{"formula": "elementary step CH3NC(CH3)NCH* + * → CH3NC(CH3)NC* + H* on Ru(10-15)", "xc": "optB88-vdW//rev-vdW-DF2", "remark": "the same calculation in rev-vdW-DF2 missed its lab check", "Ea from the adsorbed reactant [eV]": 0.49}
{"formula": "CCHCHC(a) → CHCHC(a) + C(a) on the molybdenum (321) surface", "xc": "RPBE//rev-vdW-DF2", "Ea from the adsorbed reactant [eV]": 0.78}